rev-vdW-DF2 predicts that Ta substituting for Nb (12-fold site) in Nb5Se4 (I4/m) (1 in 15) (remark: doubtful: it includes the strain energy of another functional's geometry) has an energy of substitution of 0.23 eV.
optB88-vdW predicts that an In(Ge) center (site 4 of 4) in Sn5Ge7 (P2, no. 3) (1 in 14) has a density of states within about 0.4 eV of the Fermi energy of 0.159 states/eV per atom.